A Ga atom (neighbours O at 1.82, 1.83, 1.87 and 1.88 Å; nearest metal Ga at 2.91 Å; 4.63 Å from the defect) at an O vacancy (charge +1; the missing O was bonded to 3 Ga; nearest metals Ga at 1.9 Å, Ga at 1.9 Å, Ga at 2.1 Å, Ga at 3.5 Å and Ga at 3.6 Å) in amorphous multicomponent oxide with In, Ga and Zn cations in a mole ratio of 1:3:2 was studied in HSE06 on r2SCAN geometries (remark: a learned potential made the glass; this form is never the stable one in HSE06), where its s-orbital spin population in the atom's PAW sphere equals 0.003 electrons, its p-orbital spin population in the atom's PAW sphere equals 0.002 electrons and its spin-up minus spin-down d occupation in the atom's PAW sphere equals 0.001 electrons.

Within harmonic transition-state theory on optB88-vdW//rev-vdW-DF2, the reaction CH3N(CH3)CH2CHN(CH3)CH3* → CH3N(CH3)CHCHN(CH3)CH3* + H* on Ni-terminated δ-Ni2Si(100) (axes b < a < c) (remark: the same calculation in rev-vdW-DF2 missed its lab check on barriers) is found to have a lg(k_fwd/s⁻¹) at 200 °C of 4.8, a lg(k_fwd/s⁻¹) at 300 °C of 6.4, a lg(k_fwd/s⁻¹) at 400 °C of 7.6 and a log10 of the reverse reaction rate per site in s⁻¹ at unit coverages and 300 °C of 6.2.